First-principles data

LDA gives a Vac$_{Ge}^{0}$ center (site 2 of 2) in C$_3$GeSi$_4$ (Pm) (pure-element reservoirs, 32-atom supercell) (remark: doubtful: it includes the strain energy of another functional's geometry) a defect formation energy of 0.36 eV.